First-principles data

PBEsol ΔSCF on r2SCAN+rVV10 geometries gives a Ru atom (in C6H8Ru; bonded to 4 C, and to O and 3 Ru of the surface) of reacted (benzene)(1,3-cyclohexadiene)ruthenium (split into C6H8Ru (on O and Ru) and C6H6 (with no bond to the surface)) on Ru(0001)-p(2×2)-O (θ = 1/4, hcp sites) (adsorbate coverage of 0.99 per nm²) (remark: not checked against measurements; other products may be lower; less sure for a transition metal in a compound) a core-level Ru 3d5/2 binding-energy shift (relative to Ru bonded to 10 C in gaseous Ru(C6H6)(chd), after adding the adsorbate-free surface's work function) of -0.40 eV.

r2SCAN ΔSCF on r2SCAN+rVV10 geometries predicts that a Ru atom (bonded to 6 C, and to 4 W of the surface) of intact adsorbed RuCp2 on bare W(110) (coverage 0.88 per nm²) (remark: not checked against measurements; partly dissociated, with a bond stretched by over 18%; less sure for a transition metal in a compound) has a core-level Ru 3d5/2 binding-energy shift (relative to Ru bonded to 10 C in gaseous RuCp2, after adding the adsorbate-free surface's work function) of -1.04 eV, an initial-state part of the Ru 3d5/2 shift (relative to Ru bonded to 10 C in gaseous RuCp2, after adding the adsorbate-free surface's work function) of 2.03 eV and a final-state (screening) part of the Ru 3d5/2 shift (relative to Ru bonded to 10 C in gaseous RuCp2, after adding the adsorbate-free surface's work function) of -3.07 eV.

PBEsol ΔSCF on r2SCAN+rVV10 geometries predicts that a Ru atom (bonded to 4 O, and to 2 O of the surface) of intact adsorbed RuO4 on hydroxylated m-HfO2(-111) with 2.3 terminal OH, 2.3 bridging OH and 2.3 H2O per nm² (adsorbate coverage of 0.76 per nm²) (remark: not checked against measurements; a bond of the surface opens; less sure, as electrons probably drifted into a level that the hole pulls down; less sure for a transition metal in a compound) has a ΔBE(Ru 3d5/2) vs. gas-phase RuO4 (reference Ru bonded to 4 O) of -3.51 eV.

PBEsol ΔSCF on r2SCAN+rVV10 geometries predicts that a Ru atom (in C10H9Ru; bonded to 10 C, and to Pt of the surface) of the adsorbed product of the step RuCp2 → C10H9Ru* + H* (RuCp2 dissociates at a C-H bond of a ring) on Pt(111)-(2×2)-O (θ = 1/4, fcc sites) (adsorbate coverage of 0.94 per nm²) (remark: not checked against measurements; the program warned about the relaxation's electronic state; the product may have lower forms; less sure for a transition metal in a compound) has a core-level Ru 3d5/2 binding-energy shift (relative to Ru bonded to 10 C in gaseous RuCp2, after adding the adsorbate-free surface's work function) of 0.58 eV.